Calculated properties

According to r²SCAN+rVV10, ordered Mg0.75Hg0.25Se (Pmn2_1, orthorhombic) has a mean Bader basin volume (Mg) of 6.8 Å³, a mean Bader basin volume (Hg) of 26.7 Å³ and a mean Bader basin volume (Se) of 41.7 Å³. According to DFT (r2SCAN), Ti2Ta2NbC5 (R3m, rhombohedral) has a mean Bader basin volume (Ti) of 8.0 Å³, a mean Bader basin volume (Ta) of 10.6 Å³, a mean Bader basin volume (Nb) of 10.7 Å³ and a mean Bader basin volume (C) of 12.0 Å³.